compound & system & functional & remark & result \\
\hline
AlN(10-10) surface with each top-layer Al capped by one OH and each top-layer N by one H & band of the bend of OH bonded to Al (mixed with the Al-O stretch of OH bonded to Al; 3 modes per cell) at the reacting site before the step O-H* + SiMe3(NMe2) → O-SiMe3* + HNMe2, 0.9 nm² supercell & rev-vdW-DF2 & not checked against measurements & IR band intensity per simulation cell (electric field along the surface normal) 52 km/mol \\
α-cristobalite SiO2(101) surface with 4.9 single silanol groups per nm² & band of the Si-O stretch of OH bonded to Si (mixed with the bend of OH bonded to Si; the lower in wavenumber of 2 such; one mode per cell) at the reacting site after the step O-HfCl2(OH)* + H2O → O-HfCl(OH)2* + HCl (earlier: HfCl4 binds at O-H and loses Cl as HCl, then H2O replaces the grafted group's Cl with OH, releasing HCl), 1.6 nm² supercell & GGA-PBEsol & not checked against measurements; the product may have lower forms & IR band intensity per simulation cell (electric field along the surface normal) 41 km/mol \\
otherwise H-covered Ge(110) & band of the bend of GeH bonded to three Ge (2 modes per cell) beside the reacting site before the step SiH4(g) → SiH3* + H* (at two bonded surface atoms (bare Ge and bare Ge)), 1.4 nm² cell & GGA-PBEsol & not checked against measurements & IR band intensity per simulation cell (electric field along the surface normal) 1.2 km/mol \\
β-Si3N4(0001) (OH: 6.0 nm⁻², NH: 6.0 nm⁻²) & band of the symmetric Hf-Cl stretch of Cl bonded to Hf (one mode per cell) at the reacting site after the step O-H* + HfCl4 → O-HfCl3* + HCl, 1.5 nm² supercell & GGA-PBEsol & not checked against measurements; the product may have lower forms; less sure, as it couples to atoms that were held; rough, from few k-points & in-plane infrared intensity Ix + Iy per cell 41 km/mol \\
clean amorphous InGaZnO4 surface & band of the Al-O stretch of O bonded to Al and Ga (mixed with the Ga-O stretch of O bonded to Al and Ga; one mode per cell) at the reacting site after the step AlMe2* → AlMe* + Me* (earlier: AlMe3 monomer dissociates at its bond to Me), 1.2 nm² supercell & GGA-PBEsol & not checked against measurements; one small patch, and a learned potential made the glass; the product may have lower forms & IR band intensity per simulation cell (electric field along the surface normal) 9.0 km/mol \\
clean Si(111) surface in its 2×2 reconstruction with adatoms & band of the bend of SiH bonded to two Cl and Si (the lower in wavenumber of 2 such; one mode per cell) at the reacting site after the step SiH2Cl2(g) → SiHCl2* + H* (at an adatom and the nearest rest atom (bare Si and bare Si)), 1.5 nm² supercell & GGA-PBEsol & not checked against measurements; the product may have lower forms & IR band intensity per simulation cell (electric field along the surface normal) 100 km/mol \\
Ir(111), with a quarter layer of O in fcc hollows (2×2) & band of the Pt-C stretch of CH3 bonded to Pt (2 modes per cell) at the reacting site after the step Pt(MeCp)Me3 → C9H15Pt* + H* (Pt(MeCp)Me3 dissociates at a C-H bond of the ring's methyl), 1.0 nm² cell & rev-vdW-DF2 & not checked against measurements; the product may have lower forms & IR band intensity per simulation cell (electric field along the surface normal) 12 km/mol \\